DFT results

crystal & symmetry & theory & result \\
\hline
monoclinic Ba$_3$Au$_2$Sb$_2$ & C2/m & r2SCAN+rVV10 & ε″ (interband, 0.5 eV) 16; ε″ (interband, 0.75 eV) 7.4; ε″ (interband, 1 eV) 10; ε″ (interband, 1.25 eV) 9.7; ε″ (interband, 1.5 eV) 9.2; ε″ (interband, 2 eV) 8.0 \\
BaTaSe3 & P63/mmc & r2SCAN+rVV10 & 450 nm reflectance 29 %; 550 nm reflectance 33 %; 633 nm reflectance 35 %; 650 nm reflectance 35 % \\